Calculated properties

Within DFT (PBEsol), InGa4PAs4 (R3m) is found to have a c<sub>44</sub> of 34.57 GPa, a Poisson's ratio (Voigt–Reuss–Hill average) of 0.257, an empirically estimated Vickers hardness of 5.902 GPa, a speed of sound (longitudinal, polycrystalline) of 4.802 km s⁻¹, a polycrystalline shear wave velocity of 2.745 km s⁻¹ and a Θ<sub>D</sub> (elastic) of 318.4 K.
Cd<sub>2</sub>ZnSeTe<sub>2</sub> (I-4m2, tetragonal) was studied in PET-MAD-S 1.6 (machine-learned potential), where its c<sub>44</sub> equals 25.37 GPa, its Poisson's ratio (Voigt–Reuss–Hill average) equals 0.315, its speed of sound (longitudinal, polycrystalline) equals 3.488 km s⁻¹, its polycrystalline shear wave velocity equals 1.813 km s⁻¹ and its Θ<sub>D</sub> (elastic) equals 192.7 K.
Within PET-OMat-S (machine-learned potential), SrB<sub>2</sub>C<sub>2</sub> (I4/mcm, tetragonal) is found to have a c<sub>44</sub> of 49.72 GPa, a Poisson's ratio (Voigt–Reuss–Hill average) of 0.215, a speed of sound (longitudinal, polycrystalline) of 8.048 km s⁻¹, a polycrystalline shear wave velocity of 4.851 km s⁻¹ and a Θ<sub>D</sub> (elastic) of 697.4 K.
Within EAM (force field), Ti3Co2Cu (P-3m1) is found to have a c<sub>44</sub> of 31.59 GPa, a Poisson's ratio (Voigt–Reuss–Hill average) of 0.384, a speed of sound (longitudinal, polycrystalline) of 5.143 km s⁻¹, a polycrystalline shear wave velocity of 2.229 km s⁻¹ and a Θ<sub>D</sub> (elastic) of 308.5 K.
SrInP (P4/nmm, tetragonal) was studied in PET-MAD-S 1.6 (machine-learned potential), where its c<sub>44</sub> equals 20.29 GPa, its Poisson's ratio (Voigt–Reuss–Hill average) equals 0.234, its speed of sound (longitudinal, polycrystalline) equals 4.010 km s⁻¹, its polycrystalline shear wave velocity equals 2.362 km s⁻¹ and its Θ<sub>D</sub> (elastic) equals 253.1 K.
Hf<sub>6</sub>Zn<sub>7</sub> (R-3m, rhombohedral) was studied in SevenNet-0 (machine-learned potential), where its c<sub>44</sub> equals 24.01 GPa, its Poisson's ratio (Voigt–Reuss–Hill average) equals 0.379, its speed of sound (longitudinal, polycrystalline) equals 3.437 km s⁻¹, its polycrystalline shear wave velocity equals 1.519 km s⁻¹ and its Θ<sub>D</sub> (elastic) equals 196.9 K.
IrPtSn<sub>4</sub> (P4/mmm, tetragonal) was studied in PET-MAD-S 1.6 (machine-learned potential), where its c<sub>44</sub> equals 30.69 GPa, its Poisson's ratio (Voigt–Reuss–Hill average) equals 0.347, its speed of sound (longitudinal, polycrystalline) equals 3.567 km s⁻¹, its polycrystalline shear wave velocity equals 1.727 km s⁻¹ and its Θ<sub>D</sub> (elastic) equals 206.2 K.
Sr<sub>2</sub>BiSbO<sub>6</sub> (R3, rhombohedral) was studied in DFT (PBEsol), where its c<sub>44</sub> equals 47.10 GPa, its largest normal-mode wavenumber at the simulation cell's Brillouin-zone center equals 645.5 1/cm, its Poisson's ratio (Voigt–Reuss–Hill average) equals 0.324, its speed of sound (longitudinal, polycrystalline) equals 4.924 km s⁻¹, its polycrystalline shear wave velocity equals 2.515 km s⁻¹ and its Θ<sub>D</sub> (elastic) equals 336.4 K.
ordered Hg<sub>0.5</sub>Mg<sub>0.5</sub>Se (I-42d, tetragonal) was studied in DFT (PBEsol), where its c<sub>44</sub> equals 21.13 GPa, its Poisson's ratio (Voigt–Reuss–Hill average) equals 0.366, its speed of sound (longitudinal, polycrystalline) equals 3.436 km s⁻¹, its polycrystalline shear wave velocity equals 1.577 km s⁻¹ and its Θ<sub>D</sub> (elastic) equals 175.3 K.
Within PET-OMat-S+D3(BJ) (machine-learned potential), Hf<sub>2</sub>PtNiSi<sub>2</sub> (R3m, rhombohedral) is found to have a c<sub>44</sub> of 86.50 GPa, a Poisson's ratio (Voigt–Reuss–Hill average) of 0.292, a speed of sound (longitudinal, polycrystalline) of 5.160 km s⁻¹, a polycrystalline shear wave velocity of 2.799 km s⁻¹ and a Θ<sub>D</sub> (elastic) of 361.6 K.
ordered K<sub>0.5</sub>Na<sub>0.5</sub>SrBr<sub>3</sub> (R3, rhombohedral) was studied in PET-OMAD-S (machine-learned potential), where its c<sub>44</sub> equals 7.66 GPa, its Poisson's ratio (Voigt–Reuss–Hill average) equals 0.351, its speed of sound (longitudinal, polycrystalline) equals 2.789 km s⁻¹, its polycrystalline shear wave velocity equals 1.335 km s⁻¹ and its Θ<sub>D</sub> (elastic) equals 136.0 K.
Within MACE-MPA-0 (machine-learned potential), RuNbO<sub>4</sub> (P-42<sub>1</sub>m, tetragonal) is found to have a c<sub>44</sub> of 69.94 GPa, a Poisson's ratio (Voigt–Reuss–Hill average) of 0.355, a speed of sound (longitudinal, polycrystalline) of 7.322 km s⁻¹, a polycrystalline shear wave velocity of 3.468 km s⁻¹ and a Θ<sub>D</sub> (elastic) of 514.1 K.
PbSb<sub>2</sub>O<sub>6</sub> (P-31m, trigonal) was studied in DFT (r2SCAN), where its c<sub>44</sub> equals 41.26 GPa, its Poisson's ratio (Voigt–Reuss–Hill average) equals 0.304, its speed of sound (longitudinal, polycrystalline) equals 5.011 km s⁻¹, its polycrystalline shear wave velocity equals 2.660 km s⁻¹ and its Θ<sub>D</sub> (elastic) equals 361.2 K.
Within MACE-MPA-0 (machine-learned potential), SrPtTeO<sub>6</sub> (P312, trigonal) is found to have a c<sub>44</sub> of 31.95 GPa, a Poisson's ratio (Voigt–Reuss–Hill average) of 0.309, a speed of sound (longitudinal, polycrystalline) of 4.851 km s⁻¹, a polycrystalline shear wave velocity of 2.549 km s⁻¹ and a Θ<sub>D</sub> (elastic) of 345.4 K.
Within MACE-MPA-0 (machine-learned potential), BaPtPdAl<sub>2</sub> (Cmme, orthorhombic) is found to have a c<sub>44</sub> of 36.18 GPa, a Poisson's ratio (Voigt–Reuss–Hill average) of 0.329, a speed of sound (longitudinal, polycrystalline) of 3.777 km s⁻¹, a polycrystalline shear wave velocity of 1.906 km s⁻¹ and a Θ<sub>D</sub> (elastic) of 228.4 K.
Within DFT (PBEsol), ScPdNiGa (F-43m, cubic) is found to have a c<sub>44</sub> of 57.05 GPa, a Poisson's ratio (Voigt–Reuss–Hill average) of 0.382, a speed of sound (longitudinal, polycrystalline) of 4.949 km s⁻¹, a polycrystalline shear wave velocity of 2.163 km s⁻¹ and a Θ<sub>D</sub> (elastic) of 298.3 K.
TiVSn (I4/mmm, tetragonal) was studied in PET-MAD-S 1.6 (machine-learned potential), where its c<sub>44</sub> equals 52.24 GPa and its Poisson's ratio (Voigt–Reuss–Hill average) equals 0.323.
Pd<sub>4</sub>Ni<sub>5</sub> (I4/mmm, tetragonal) was studied in EAM (force field), where its c<sub>44</sub> equals 74.85 GPa, its Poisson's ratio (Voigt–Reuss–Hill average) equals 0.355, its speed of sound (longitudinal, polycrystalline) equals 4.583 km s⁻¹, its polycrystalline shear wave velocity equals 2.171 km s⁻¹ and its Θ<sub>D</sub> (elastic) equals 310.4 K.
Within SevenNet-0 (machine-learned potential), Sr<sub>2</sub>MgNiIn<sub>6</sub> (P-3m1, trigonal) is found to have a c<sub>44</sub> of 11.00 GPa, a Poisson's ratio (Voigt–Reuss–Hill average) of 0.367, a speed of sound (longitudinal, polycrystalline) of 3.026 km s⁻¹, a polycrystalline shear wave velocity of 1.387 km s⁻¹ and a Θ<sub>D</sub> (elastic) of 156.2 K.
MgPb<sub>4</sub>S<sub>2</sub>Se<sub>3</sub> (R3m, rhombohedral) was studied in PET-OMat-S (machine-learned potential), where its c<sub>44</sub> equals 34.01 GPa, its Poisson's ratio (Voigt–Reuss–Hill average) equals 0.295, its speed of sound (longitudinal, polycrystalline) equals 3.316 km s⁻¹, its polycrystalline shear wave velocity equals 1.789 km s⁻¹ and its Θ<sub>D</sub> (elastic) equals 198.4 K.
Within MACE-MPA-0 (machine-learned potential), Ba2CuSi2O7 (P-421m) is found to have a c<sub>44</sub> of 31.85 GPa, a Poisson's ratio (Voigt–Reuss–Hill average) of 0.300, a speed of sound (longitudinal, polycrystalline) of 5.328 km s⁻¹, a polycrystalline shear wave velocity of 2.847 km s⁻¹ and a Θ<sub>D</sub> (elastic) of 376.9 K.
TiNb2CN2 (I4/mmm) was studied in MACE-MPA-0 (machine-learned potential), where its c<sub>44</sub> equals 45.36 GPa, its Poisson's ratio (Voigt–Reuss–Hill average) equals 0.349, its speed of sound (longitudinal, polycrystalline) equals 7.622 km s⁻¹, its polycrystalline shear wave velocity equals 3.673 km s⁻¹ and its Θ<sub>D</sub> (elastic) equals 558.5 K.
RbAgI<sub>2</sub> (I-4m2, tetragonal) was studied in SevenNet-0 (machine-learned potential), where its c<sub>44</sub> equals 3.94 GPa, its Poisson's ratio (Voigt–Reuss–Hill average) equals 0.344, its speed of sound (longitudinal, polycrystalline) equals 2.069 km s⁻¹, its polycrystalline shear wave velocity equals 1.008 km s⁻¹ and its Θ<sub>D</sub> (elastic) equals 97.76 K.
ordered Cs<sub>0.5</sub>Na<sub>0.5</sub>Li<sub>2</sub>Bi (P3m1, trigonal) was studied in PET-MAD-S 1.6+D3(BJ) (machine-learned potential), where its c<sub>44</sub> equals 4.38 GPa, its largest normal-mode wavenumber at the simulation cell's Brillouin-zone center equals 375.6 1/cm and its Poisson's ratio (Voigt–Reuss–Hill average) equals 0.229.